DFT results

TlTi2(PO4)3 in R-3c / r²SCAN / theoretical least direct gap: 3.11 eV / theoretical band gap with spin-orbit coupling: 3.03 eV
BaTa2O6 in Pbam / GW (G₀W₀@r2SCAN) / theoretical least direct gap: 5.54 eV / quasiparticle weight at valence top: 0.76 / quasiparticle weight at conduction bottom: 0.81 / theoretical band gap with spin-orbit coupling: 4.86 eV / theoretical least direct gap with spin-orbit coupling: 5.51 eV [measured: BaTa2O6 (orthorhombic): band gap 4.1 eV; BaTa2O6 (tetragonal, P4/mbm): band gap 3.8 eV]
La₄RuSb in No. 11 / r²SCAN / formation energy: -0.64 eV/atom
Tl₂Ag₂GeTe₄ in No. 42 / HSE / theoretical least direct gap: 0.91 eV / theoretical band gap with spin-orbit coupling: 0.57 eV / theoretical least direct gap with spin-orbit coupling: 0.69 eV
LiRhP2O7 in P21 / r²SCAN / mean Bader basin volume (Li): 3.5 Å³ / mean Bader basin volume (Rh): 11.9 Å³ / mean Bader basin volume (P): 2.8 Å³ / mean Bader basin volume (O): 15.2 Å³
Lu₃Mg₂CrS₈ in No. 166 / r²SCAN / magnetic moment: 0.00 μB/atom
C₁₂H₁₆CoN₂O₈ in No. 44 / HSE / theoretical least direct gap: 3.51 eV
Mn₂SnS₄ in No. 65 / r²SCAN / field gradient Vzz (Mn): -0.27 ×10²¹ V/m² / field gradient's asymmetry (Mn): 0.58 / quadrupole coupling size (Mn): 2.18 MHz / highest NQR line (Mn): 0.617 MHz / field gradient Vzz (Sn): 1.03 ×10²¹ V/m² / field gradient's asymmetry (Sn): 0.50